DFT results

crystal & case & functional & E$_{b}$ for Ti$_{Hf}^{0}$ + Zr$_{Hf}^{0}$ -> (Ti$_{Hf}$-Zr$_{Hf}$)$^{0}$ (positive = bound) [eV] & E$_{b}$ for Ti$_{Hf}^{-}$ + Zr$_{Hf}^{0}$ -> (Ti$_{Hf}$-Zr$_{Hf}$)$^{-}$ (positive = bound) [eV] & E$_{b}$ for Ti$_{Hf}^{2-}$ + Zr$_{Hf}^{0}$ -> (Ti$_{Hf}$-Zr$_{Hf}$)$^{2-}$ (positive = bound) [eV] \\
\hline
monoclinic hafnium(IV) oxide & titanium–zirconium complex (Ti$_{Hf}$–Zr$_{Hf}$) & DFT-r2SCAN & 0.01 & 0.03 & 0.07 \\